Simulation summary

| Compound | System | Functional | Remark | Result |
|---|---|---|---|---|
| GaN | defect pair of a vacant nitrogen site and gallium-site zinc (Va_{N}–Zn_{Ga}), charge +2, atom: Ga with 3 N at 1.87 Å, 2.3 Å from the defect | HSE06 ΔSCF on r2SCAN geometries | such values missed their lab check, which had only other elements | ΔE_B(Ga 2p) relative to the perfect crystal 1.76 eV |
| gas-phase dissociative ionization e⁻ + TiCp(OMe)3 → TiCp(OMe)2⁺ + OCH3 + 2 e⁻ | - | B2GP-PLYP-D3(BJ)//ωB97X-D3(BJ) | not checked against measurements | 0 K thermochemical threshold energy 9.88 eV |
| HfO2 + 6.25 at.% Al (cation basis), orthorhombic Pbca, antipolar, with 1.56% of O sites empty to balance the dopant charge | Hf30Al2O63 SQS supercell, one configuration, matched to the polar phase's (111) plane at -2% biaxial strain, own lowest-energy orientation | LDA | not checked against measurements | smallest of the three pseudocubic lattice parameters 4.907 Å; intermediate pseudo-cubic cell parameter 4.937 Å; longest pseudocubic axis 5.112 Å |
| α-cristobalite SiO2(101) with 4.9 Q³ silanols/nm² | Sn atom (in Cl3H2HfO3Sn; bonded to 3 O, and to 2 O of the surface) of the adsorbed product of the step Sn-O-H* + HfCl4 → Sn-O-HfCl3* + HCl (earlier: SnCl4 binds at O-H and loses Cl as HCl, then H2O replaces the grafted group's Cl with OH, releasing HCl (three times)), areal coverage of 0.61 per square nanometer | r2SCAN ΔSCF on r2SCAN+rVV10 geometries | its lab check passed, but had no case like this; its calibration, in a metal, may not carry over; the product may have lower forms | Sn 3d5/2 core-level binding energy (CLBE, from the surface's pre-adsorption vacuum level, aligned to one measured peak) 493.80 eV |
| AlN in the amorphous state | one Ne atom, at the diffusion-path bottleneck for a single cell, surrounding ring of 4 Al and 4 N, nearest atom of the undisturbed glass 1.85 Å from the centre, closest gas–glass pair Ne–Al at 1.99 Å | r2SCAN+rVV10 | not checked against measurements; a learned potential made the glass; bonds of the glass change; counted from a lower form of the glass | percolation barrier for diffusion through the glass, measured from the deepest site 2.78 eV |
| clean Ir(111) | Pt atom (in C9H15Pt; bonded to 8 C) of the adsorbed product of the step Pt(MeCp)Me3 → C9H15Pt* + H* (Pt(MeCp)Me3 dissociates at a C-H bond of the ring's methyl), areal coverage of 0.98 per square nanometer | r2SCAN ΔSCF on r2SCAN+rVV10 geometries | not checked against measurements; the product may have lower forms; less sure for a transition metal in a compound | initial-state part of the Pt 4f7/2 shift (relative to Pt bonded to 8 C in gaseous Pt(MeCp)Me3, after adding the adsorbate-free surface's work function) 2.41 eV |
| gaseous ZrCl2 | name: zirconium dichloride | binary-encounter-Bethe (BEB) theory on Hartree-Fock orbitals with an ωB97M-V threshold | not checked against measurements; its ionization threshold is unsure; Hartree-Fock's electronic state may differ from DFT's | Maxwellian EII rate coefficient at kT_e = 2 eV 6.2e-16 m³/s; Maxwellian EII rate coefficient at kT_e = 3 eV 3.8e-15 m³/s; Maxwellian EII rate coefficient at kT_e = 5 eV 2e-14 m³/s; Maxwellian EII rate coefficient at kT_e = 10 eV 9e-14 m³/s |
| two-atom system of uncharged H and Cs in free space | spin-polarized (unrestricted), lowest state found | scalar-relativistic r2SCAN | - | ⟨S²⟩ at 0.05 Å 0.56; ⟨S²⟩ at 0.07 Å 0.60; ⟨S²⟩ at 0.1 Å 0.57; ⟨S²⟩ at 0.125 Å 0.55; ⟨S²⟩ at 0.15 Å 0.59; ⟨S²⟩ at 0.2 Å 2.00 |
| m-HfO2 | defect pair of a vacant oxygen site and hafnium-site titanium (Va_{O}–Ti_{Hf}), charge +1, spin 1/2, on the O site with 3 Hf at a mean 2.08 Å, about C1 symmetry, nucleus: O with 2 Hf at 2.00 to 2.10 Å and 1 Ti at 2.11 Å, 2.11 Å from the atom with the most spin | HSE06 | - | net p-electron spin within the atom's projector augmented-wave sphere -0.004 electrons |
| ZrO2-on-SiO2 dielectric stack on the (001) surface of silicon | mean line of the regular O atoms inside the amorphous ZrO2 in a stack | HSE06 ΔSCF | one small model of the interface; includes this model's interface dipole | O 1s BE (vs. Si VBM, calibrated to one measured peak) 530.40 eV |
| an isolated pair of neutral Co and Ag atoms | lowest electronic state found | scalar-relativistic r2SCAN | - | E(next) − E(lowest) for the electron configurations found at R = 0.3 Å 0.49 eV; E(next) − E(lowest) for the electron configurations found at R = 0.45 Å 0.52 eV; E(next) − E(lowest) for the electron configurations found at R = 0.6 Å 0.06 eV; E(next) − E(lowest) for the electron configurations found at R = 0.7 Å 0.17 eV; E(next) − E(lowest) for the electron configurations found at R = 0.8 Å 0.19 eV; E(next) − E(lowest) for the electron configurations found at R = 0.9 Å 0.13 eV |
| hexafluoroacetylacetone (enol) adsorbed on Si(100)-(2×1), with one OH and one H on each dimer, and every OH on the same side of the row | coverage 0.85 per nm², reacted: 1 of its O on 1 Si, 1 of its C on 1 Si, inserted into a surface bond, and in the adsorbate 1 O-H bond opened and 1 O-H bond formed, and in the surface 1 Si-Si bond opened | r2SCAN+rVV10 | not checked against measurements; other products may be lower | ΔE_ads, reactive, from the gas phase (exothermic < 0) -1.58 eV |
| Ir(111)/Si-terminated 3C-SiC(111) coincidence interface containing Al | 1 solute per 0.77 nm², 4:3 surface unit cell match, twist angle 30°, SiC strain 1.9% and 1.9% | r2SCAN | not checked against measurements; an idealized interface, with no sites tried inside the SiC; the conductor would break within itself first | ΔE_seg (free surface) for a solute moving from a bulk Ir substitutional site onto the Ir fracture surface, negative if bound -0.41 eV |
| SiH3N(CH3)2(a) → SiH2N(CH3)2(a) + H(a) on the Mo(321) facet | - | RPBE//rev-vdW-DF2 | not checked against measurements | energy change of the surface reaction, each species adsorbed on its own -0.83 eV |
| the gas-phase dissociation NC4H8⁻ → C4H7N (SMILES C1=NCCC1) + H⁻ | parent molecule: the neutral radical of the pyrrolidino ligand | ωB97M-V//ωB97X-D3(BJ) | not checked against measurements | D(0 K) 1.01 eV |
| C15b AuBe5 | r2SCAN-optimized geometry | LAK | - | ⟨v_F⟩ 9.48 ×10⁵ m/s |